Simulation summary

formula	space group	system	method	remark	result
rhombohedral ScGa2AlO6	R3	-3% biaxial strain in the (0001) plane	PBEsol	-	calculated smallest direct gap 4.612 eV
monoclinic TaWMo2P4	Cm	-1% biaxial strain in the (100) plane	SevenNet-0 (machine-learned potential)	-	volume per atom 15 Å³ per atom
InBN2	P3m1	-	PBEsol	doubtful	average high-frequency dielectric constant 8.312
trigonal InB2N3	P3m1	-	PBEsol	-	lowest optical phonon frequency at Γ (imaginary shown as negative) 61.99 cm^-1
monoclinic TlBiOSe	C2/m	-	MACE-MPA-0 (machine-learned potential)	-	E_f -0.7 eV/atom
rhombohedral Pb2SnCd2Se5	R3m	on the lattice of Pb2SnCd2S5	PBEsol	-	mean NN distance 2.794 Å; average of the 6 shortest interatomic distances from the Se site 2.834 Å
monoclinic CoNiGeSi	P2_1	+3% biaxial strain in the (010) plane	PBE	-	calculated electronic band gap 0.0 eV
CoNiSi4	R-3m	+1.5% uniaxial strain along [0001]	GFN1-xTB (tight binding)	-	volume per atom 14 Å³ per atom
3R-MoSSe	-	+2% uniaxial strain along [11-20]	r²SCAN	-	harmonic mean of the directional hole effective masses 0.684 m_0
orthorhombic LaZn2Pt3	Cmmm	+1.6% uniaxial strain along [010]	PBEsol	-	strain-induced change in total energy 1.370 meV per atom; uniaxial stress (+ tensile, − compressive) 1.557 GPa
tetragonal CaPb2Ti3O9	P4mm	-	MACE-MPA-0+D3(BJ) (machine-learned potential)	-	E_f -2.8 eV/atom
monoclinic Al6Sb5As	Pm	-1.5% uniaxial strain along [100]	PET-MAD-S 1.6 (machine-learned potential)	-	volume per atom 28 Å³ per atom
monoclinic Zn3Al2Ge3N8	Pm	-1.6% uniaxial strain along [100]	PBE	-	density of states N(E) averaged over approximately E_F ± 0.4 eV 0.138 states/eV per atom
MgLa4P4O	P-43m	-	MACE-MPA-0 (machine-learned potential)	-	E_f -1.6 eV/atom
H2CoO2	P-3m1	-0.8% biaxial strain in the (0001) plane	rev-vdW-DF2	-	volume per atom 8 Å³ per atom
perovskite potassium zinc trifluoride	-	on the lattice of KNiF3	PBEsol	-	mean NN distance 2.153 Å; average of the 6 shortest interatomic distances from the Zn site 1.988 Å